We ran hybrid DFT (HSE06) on NaLi2CrO4 (I-42m) and found that its calculated electronic band gap is 2.18 eV.